AgCu3TiSe4 (P-43m, no. 215) (temperature: 600, doping: 21) was studied in a constant relaxation time in r2SCAN with spin-orbit coupling, where its thermopower at 600 K for electron doping of 10²¹ cm⁻³ within the constant scattering time approximation equals -214 uV/K and its thermoelectric power for 10²¹ holes/cm³ at 600 K assuming a constant relaxation time equals 155 uV/K.
Within Boltzmann transport at a constant relaxation time (r2SCAN's bands fitted to HSE06's, with spin-orbit coupling), sulvanite Cu3NbTe4 (temperature: 600, bands: hse06, doping: 21) is found to have a thermopower at 600 K for electron doping of 10²¹ cm⁻³ within the constant scattering time approximation of -119 uV/K, an electron conductivity effective mass at n = 10²¹ cm⁻³ and 600 K of 1.36 m_e, an n-type Fermi surface complexity factor N_v*K* (10²¹ cm⁻³, 600 K) of 2.1, a (S²σ)_max for electron doping (CRTA, τ = 10 fs, T = 600 K) of 31.6 μW/(cm K²), a (S²σ)_max for electron doping along the highest-PF axis (CRTA, τ = 10 fs, T = 600 K) of 31.6 μW/(cm K²) and a thermoelectric power factor (PF) anisotropy ratio, best/worst axis, with electron doping optimized for the best axis (T = 600 K) of 1.0.
Within a constant relaxation time in r2SCAN with spin-orbit coupling, potassium cesium antimonide (CsK2Sb) (Fm-3m, no. 225) (temperature: 600, doping: 21) is found to have a thermopower at 600 K for electron doping of 10²¹ cm⁻³ within the constant scattering time approximation of -59 uV/K and a thermoelectric power for 10²¹ holes/cm³ at 600 K assuming a constant relaxation time of 144 uV/K.
Within a constant relaxation time in r2SCAN with spin-orbit coupling, marcasite-type FeSe2 (Pnnm) (temperature: 600, doping: 21) is found to have a thermopower at 600 K for electron doping of 10²¹ cm⁻³ within the constant scattering time approximation of -209 uV/K and a thermoelectric power for 10²¹ holes/cm³ at 600 K assuming a constant relaxation time of 152 uV/K.
Within a constant relaxation time in r2SCAN with spin-orbit coupling, cesium hexafluoroniobate(V) (CsNbF6) (R-3, no. 148) (temperature: 600, doping: 21) is found to have a thermopower at 600 K for electron doping of 10²¹ cm⁻³ within the constant scattering time approximation of -269 uV/K and a thermoelectric power for 10²¹ holes/cm³ at 600 K assuming a constant relaxation time of 318 uV/K.
NaLi3TiSe4 (P-43m, no. 215) (temperature: 600, doping: 21) was studied in a constant relaxation time in r2SCAN with spin-orbit coupling, where its thermopower at 600 K for electron doping of 10²¹ cm⁻³ within the constant scattering time approximation equals -186 uV/K and its thermoelectric power for 10²¹ holes/cm³ at 600 K assuming a constant relaxation time equals 159 uV/K.
Within Boltzmann transport at a constant relaxation time (r2SCAN's bands fitted to HSE06's, with spin-orbit coupling), Ca3NbON3 (R3m, no. 160) (temperature: 600, bands: hse06, doping: 21) is found to have a thermopower at 600 K for electron doping of 10²¹ cm⁻³ within the constant scattering time approximation of -140 uV/K, an electron conductivity effective mass at n = 10²¹ cm⁻³ and 600 K of 0.98 m_e, an n-type Fermi surface complexity factor N_v*K* (10²¹ cm⁻³, 600 K) of 4.8, a (S²σ)_max for electron doping (CRTA, τ = 10 fs, T = 600 K) of 56.6 μW/(cm K²), a (S²σ)_max for electron doping along the highest-PF axis (CRTA, τ = 10 fs, T = 600 K) of 65.1 μW/(cm K²) and a thermoelectric power factor (PF) anisotropy ratio, best/worst axis, with electron doping optimized for the best axis (T = 600 K) of 1.6.